First-principles data

## BHOC(CH3)(CHC(CH3)(O)) adsorbate on Mo(321)
rev-vdW-DF2 results
shortest adsorbate-to-substrate B–Mo bond distance: 2.27 Å
shortest adsorbate-to-substrate H–Mo bond distance: 1.84 Å
shortest adsorbate-to-substrate O–Mo bond distance: 1.97 Å
shortest adsorbate-to-substrate C–Mo bond distance: 2.22 Å
d(B–H) in the adsorbate: 1.34 Å
d(B–O) in the adsorbate: 1.46 Å